DFT results

optB88-vdW//rev-vdW-DF2 gives the reaction Rh(Me-amd)(CO)2* → Rh(CH3NC(CH3)NCH2)(CO)2* + H* on Rh(111) precovered with 1.9 Me-amd per nm² (1.57 nm² cell, Me-amd: N,N'-dimethylacetamidinate) (remark: the same calculation in rev-vdW-DF2 missed its lab check on clean surfaces' barriers) an activation energy from the adsorbed reactant of 0.84 eV and a saddle-point energy with respect to the gaseous reactant of -2.60 eV.